First-principles data

Within r2SCAN with HSE06 band edges, the Arᵢ defect in C (carbon) in Fd-3m (with the pure elements as reservoirs) (remark: a lower state may be missing; not checked against measurements) is found to have a defect formation enthalpy with the Fermi energy at midgap of 27.71 eV and an energetically most favorable charge state, Fermi level halfway between VBM and CBM of 0.00 e.
Within rev-vdW-DF2 with HSE06 band edges, the P_B defect in c-boron nitride (with the pure elements as reservoirs) (remark: an unsure finite-size correction; not checked against measurements) is found to have a defect formation enthalpy with the Fermi energy at midgap of 6.58 eV and an energetically most favorable charge state, Fermi level halfway between VBM and CBM of 2 e.
Within r2SCAN with HSE06 band edges, the Tiᵢ defect in monoclinic zirconium(IV) oxide (in the growth that favours it most, with chemical potentials relative to the elements of -0.28 eV for Ti) (remark: a lower state may be missing; not checked against measurements) is found to have a defect formation enthalpy with the Fermi energy at midgap of -0.67 eV.
Within r2SCAN with HSE06 band edges, Na on Zn's site in wurtzite ZnO in P63mc (with the pure elements as reservoirs) (remark: not checked against measurements) is found to have a defect formation enthalpy with the Fermi energy at midgap of 1.54 eV and an energetically most favorable charge state, Fermi level halfway between VBM and CBM of -1 e.
The In_Ge defect in hexagonal germanium(IV) oxide (with the pure elements as reservoirs) was studied in HSE06 (remark: not checked against measurements), where its defect formation enthalpy with the Fermi energy at midgap equals 2.86 eV, its energetically most favorable charge state, Fermi level halfway between VBM and CBM equals -1 e and its charge-state -1 formation energy (E_F at the VB maximum) equals 5.79 eV.
Within r2SCAN with HSE06 band edges, the Pdᵢ defect in AlAs (aluminium arsenide) (with the pure elements as reservoirs) (remark: a lower state may be missing; not checked against measurements) is found to have a defect formation enthalpy with the Fermi energy at midgap of 0.91 eV and an energetically most favorable charge state, Fermi level halfway between VBM and CBM of 0.00 e.
The Bᵢ defect in polar orthorhombic hafnium(IV) oxide in Pca2₁ (with the pure elements as reservoirs) was studied in r2SCAN with HSE06 band edges (remark: a lower state may be missing; not checked against measurements), where its defect formation enthalpy with the Fermi energy at midgap equals 1.28 eV and its energetically most favorable charge state, Fermi level halfway between VBM and CBM equals 3 e.
The Mgᵢ defect in alpha-gallium sesquioxide (with the pure elements as reservoirs) was studied in rev-vdW-DF2 with HSE06 band edges (remark: a lower state may be missing; not checked against measurements), where its defect formation enthalpy with the Fermi energy at midgap equals -2.05 eV and its energetically most favorable charge state, Fermi level halfway between VBM and CBM equals 2 e.
The P_S defect in 2H-moly disulfide (with the pure elements as reservoirs) was studied in r2SCAN+rVV10 with HSE06 band edges (remark: not checked against measurements), where its defect formation enthalpy with the Fermi energy at midgap equals 1.27 eV and its energetically most favorable charge state, Fermi level halfway between VBM and CBM equals -1 e.
Within r2SCAN+rVV10 with HSE06 band edges, the Ta_In defect in InSb (indium monoantimonide) (with the pure elements as reservoirs) (remark: an unsure finite-size correction; not checked against measurements) is found to have a defect formation enthalpy with the Fermi energy at midgap of 2.57 eV and an energetically most favorable charge state, Fermi level halfway between VBM and CBM of 1 e.
The Ruᵢ defect in hafnon (hafnium(IV) silicate) (with the pure elements as reservoirs) was studied in rev-vdW-DF2 with HSE06 band edges (remark: a lower state may be missing; not checked against measurements), where its defect formation enthalpy with the Fermi energy at midgap equals 6.20 eV and its energetically most favorable charge state, Fermi level halfway between VBM and CBM equals 2 e.
Within r2SCAN with HSE06 band edges, the Hᵢ defect in ordered Hf₀.₅Zr₀.₅O₂ in P-1 (an ordered alloy, with the pure elements as reservoirs) (remark: a lower state may be missing; not checked against measurements) is found to have a defect formation enthalpy with the Fermi energy at midgap of 0.08 eV and an energetically most favorable charge state, Fermi level halfway between VBM and CBM of 1 e.
Within rev-vdW-DF2 with HSE06 band edges, the Bi_P defect in InP (indium monophosphide) (with the pure elements as reservoirs) (remark: not checked against measurements) is found to have a defect formation enthalpy with the Fermi energy at midgap of 1.28 eV and an energetically most favorable charge state, Fermi level halfway between VBM and CBM of 0.00 e.
Within HSE06, Bi on Si's site in beta-Si3N4 in P63/m (with the pure elements as reservoirs) (remark: not checked against measurements) is found to have a defect formation enthalpy with the Fermi energy at midgap of 7.61 eV, an energetically most favorable charge state, Fermi level halfway between VBM and CBM of -1 e, a charge-state +1 formation energy (E_F at the VB maximum) of 6.51 eV, a charge-state -1 formation energy (E_F at the VB maximum) of 10.49 eV, a charge-state -2 formation energy (E_F at the VB maximum) of 15.34 eV and a charge-state -3 formation energy (E_F at the VB maximum) of 20.41 eV.
Interstitial Al in 4H-SiC in P63mc (with the pure elements as reservoirs) was studied in r2SCAN with HSE06 band edges (remark: a lower state may be missing; an unsure finite-size correction; not checked against measurements), where its defect formation enthalpy with the Fermi energy at midgap equals 5.91 eV and its energetically most favorable charge state, Fermi level halfway between VBM and CBM equals 3 e.
Within HSE06, the Fe_Zn defect in ZnSe (zinc monoselenide) (with the pure elements as reservoirs) (remark: a hybrid suits this metal reservoir poorly; not checked against measurements) is found to have a defect formation enthalpy with the Fermi energy at midgap of 0.41 eV, an energetically most favorable charge state, Fermi level halfway between VBM and CBM of 0.00 e, a charge-state +1 formation energy (E_F at the VB maximum) of 0.11 eV and a charge-state 0 formation energy (E_F at the VB maximum) of 0.41 eV.
Interstitial Zn in α-TeO2 in P41212 (with the pure elements as reservoirs) was studied in HSE06 (remark: a lower state may be missing; not checked against measurements), where its defect formation enthalpy with the Fermi energy at midgap equals 0.19 eV, its energetically most favorable charge state, Fermi level halfway between VBM and CBM equals 2 e, its charge-state +2 formation energy (E_F at the VB maximum) equals -4.01 eV and its charge-state 0 formation energy (E_F at the VB maximum) equals 1.12 eV.
Within r2SCAN with HSE06 band edges, the H_Si defect in FeSi-type ruthenium monosilicide (with the pure elements as reservoirs) (remark: an unsure finite-size correction; not checked against measurements) is found to have a defect formation enthalpy with the Fermi energy at midgap of 2.64 eV and an energetically most favorable charge state, Fermi level halfway between VBM and CBM of -2 e.
Ru on Ga's site in zinc-blende GaAs in F-43m (with the pure elements as reservoirs) was studied in r2SCAN with HSE06 band edges (remark: not checked against measurements), where its defect formation enthalpy with the Fermi energy at midgap equals 2.24 eV and its energetically most favorable charge state, Fermi level halfway between VBM and CBM equals 0.00 e.
Within r2SCAN+rVV10 with HSE06 band edges, the La_Sb defect in rhombohedral diantimony tritelluride (with the pure elements as reservoirs) (remark: an unsure finite-size correction; not checked against measurements) is found to have a defect formation enthalpy with the Fermi energy at midgap of -3.64 eV and an energetically most favorable charge state, Fermi level halfway between VBM and CBM of 0.00 e.
Cr on Ba's site in rhombohedral BaTiO3 in R3m (with the pure elements as reservoirs) was studied in HSE06 (remark: a hybrid suits this metal reservoir poorly; not checked against measurements), where its defect formation enthalpy with the Fermi energy at midgap equals 3.40 eV, its energetically most favorable charge state, Fermi level halfway between VBM and CBM equals 1 e, its charge-state +4 formation energy (E_F at the VB maximum) equals -1.86 eV, its charge-state +3 formation energy (E_F at the VB maximum) equals -1.66 eV, its charge-state +1 formation energy (E_F at the VB maximum) equals 1.25 eV and its charge-state 0 formation energy (E_F at the VB maximum) equals 3.97 eV.
The K_Mg defect in MgO (magnesium monoxide) (with the pure elements as reservoirs) was studied in r2SCAN with HSE06 band edges (remark: not checked against measurements), where its defect formation enthalpy with the Fermi energy at midgap equals 5.70 eV and its energetically most favorable charge state, Fermi level halfway between VBM and CBM equals -1 e.
The Sc_Ti defect in anatase (titanium(IV) oxide) (with the pure elements as reservoirs) was studied in HSE06 (remark: a hybrid suits this metal reservoir poorly; not checked against measurements), where its defect formation enthalpy with the Fermi energy at midgap equals 0.67 eV, its energetically most favorable charge state, Fermi level halfway between VBM and CBM equals -1 e, its charge-state +3 formation energy (E_F at the VB maximum) equals -1.17 eV, its charge-state +2 formation energy (E_F at the VB maximum) equals -0.28 eV and its charge-state -1 formation energy (E_F at the VB maximum) equals 2.51 eV.
Within HSE06, the Oᵢ defect in ordered In₀.₁₂₅Al₀.₈₇₅N in Cm (an ordered alloy, with the pure elements as reservoirs) (remark: a lower state may be missing; not checked against measurements) is found to have a defect formation enthalpy with the Fermi energy at midgap of 0.81 eV, an energetically most favorable charge state, Fermi level halfway between VBM and CBM of 0.00 e, a charge-state +1 formation energy (E_F at the VB maximum) of -0.48 eV, a charge-state 0 formation energy (E_F at the VB maximum) of 0.81 eV and a charge-state -2 formation energy (E_F at the VB maximum) of 6.67 eV.
Within rev-vdW-DF2 with HSE06 band edges, the Naᵢ defect in CaF₂ (calcium difluoride) in Fm-3m (with the pure elements as reservoirs) (remark: a lower state may be missing; not checked against measurements) is found to have a defect formation enthalpy with the Fermi energy at midgap of -0.73 eV and an energetically most favorable charge state, Fermi level halfway between VBM and CBM of 1 e.
P on N's site in YAl3N4 in Cm (an ordered alloy, on the 2a site with 4 Al neighbours at a mean 2.02 Å, with the pure elements as reservoirs) was studied in rev-vdW-DF2 with HSE06 band edges (remark: not checked against measurements), where its defect formation enthalpy with the Fermi energy at midgap equals 1.04 eV and its energetically most favorable charge state, Fermi level halfway between VBM and CBM equals 0.00 e.
Within HSE06, the Sn_Al defect in ordered In₀.₇₅Al₀.₂₅As in P-43m (an ordered alloy, with the pure elements as reservoirs) (remark: not checked against measurements) is found to have a defect formation enthalpy with the Fermi energy at midgap of 0.92 eV, an energetically most favorable charge state, Fermi level halfway between VBM and CBM of 1 e and a charge-state +1 formation energy (E_F at the VB maximum) of 0.41 eV.
The B_Mg defect in magnesium aluminium oxide spinel in Fd-3m (with the pure elements as reservoirs) was studied in rev-vdW-DF2 with HSE06 band edges (remark: not checked against measurements), where its defect formation enthalpy with the Fermi energy at midgap equals 2.47 eV and its energetically most favorable charge state, Fermi level halfway between VBM and CBM equals 1 e.
Ru on Cd's site in zinc-blende CdS in F-43m (with the pure elements as reservoirs) was studied in rev-vdW-DF2 with HSE06 band edges (remark: not checked against measurements), where its defect formation enthalpy with the Fermi energy at midgap equals 2.78 eV and its energetically most favorable charge state, Fermi level halfway between VBM and CBM equals 1 e.
Within rev-vdW-DF2 with HSE06 band edges, Al on Bi's site in rhombohedral Bi2Te3 in R-3m (with the pure elements as reservoirs) (remark: not checked against measurements) is found to have a defect formation enthalpy with the Fermi energy at midgap of -0.09 eV and an energetically most favorable charge state, Fermi level halfway between VBM and CBM of 0.00 e.
The W_Sc defect in ordered Sc₀.₁₂₅Al₀.₈₇₅N in Cm (an ordered alloy, with the pure elements as reservoirs) was studied in rev-vdW-DF2 with HSE06 band edges (remark: not checked against measurements), where its defect formation enthalpy with the Fermi energy at midgap equals 4.95 eV and its energetically most favorable charge state, Fermi level halfway between VBM and CBM equals 2 e.
Within rev-vdW-DF2 with HSE06 band edges, the Asᵢ defect in GaN (gallium mononitride) (with the pure elements as reservoirs) (remark: a lower state may be missing; not checked against measurements) is found to have a defect formation enthalpy with the Fermi energy at midgap of 7.72 eV and an energetically most favorable charge state, Fermi level halfway between VBM and CBM of 1 e.